Computed values

orthorhombic Ti6TaAl5 (Cmmm)
functional: r2SCAN
absorption cross section per unit volume of a small sphere in water from 400 to 700 nm: 14 μm²/μm³
absorption cross section per unit volume of a small sphere in water from 700 to 1350 nm: 3.7 μm²/μm³

Ba2Pd5Ga4 (Fmmm)
functional: r2SCAN
modulus of rigidity (G): 28.0 GPa
Young's modulus (Y): 74.9 GPa
Poisson's ratio (μ): 0.34
density: 7.88 g/cm³
inverse volume compressibility: 73.0 GPa
elastic anisotropy (universal index): 1.0